{"formula": "monoclinic (P21/c) Hf0.5Zr0.5O2 with Al on 12.5% of the cation sites and W on 6.25% of the cation sites", "case": "stress-free, one quasi-random Hf13Zr13Al4W2O64 cell", "xc": "r2SCAN+rVV10", "mean bond distance of W to its bonded neighbours [Å]": 1.922}